Simulation summary

## SrLa2IrO6 (P21/c), (10-1) surface, ending in O over O and O, from the bulk band edges
r²SCAN results
conduction band minimum below the vacuum level: 3.15 eV

## Ru₂Ca₄O₉ (P2₁/c), (10-1) surface plane, terminated by O over Ca₃O, from the bulk band edges
HSE results
conduction band minimum below the vacuum level: 2.68 eV

## ZrO₂ (Pca2₁), (110) surface plane, terminated by 2 O over O, from the bulk band edges
r²SCAN results
conduction band minimum below the vacuum level: 1.79 eV
measured: ZrO2 (phase not stated): electron affinity 2.4 eV

## RhSr₂F₇ (P2₁/c), (102) surface plane, terminated by 4 F over F
r²SCAN results
ESS − EV (filled surface states): 0.52 eV
average surface stress (fxx + fyy)/2 (positive in tension): 1.5 N/m

## zinc-blende AlN, vanadium replacing aluminum
r²SCAN with HSE06 band edges results
N_unpaired (q = +2): 0.00
N_unpaired (q = +1): 1
N_unpaired (q = 0): 2

## Ca2AuSb (Fm-3m), Ca vacancy
HSE results
(0/-) acceptor level above the valence band: 0.00 eV
(0/-) acceptor level below the conduction band: 0.36 eV
(-/2-) double acceptor level above the valence band: 0.00 eV
(-/2-) double acceptor level below the conduction band: 0.36 eV

## CoCO3 (R-3c), (10-14) surface, ending in O over CoCO
r²SCAN+U results
computed Eg,surf: 3.24 eV

## X1-La₂SiO₅, (10-1) surface plane, terminated by O over O and La, from the bulk band edges
r²SCAN results
conduction band minimum below the vacuum level: 1.50 eV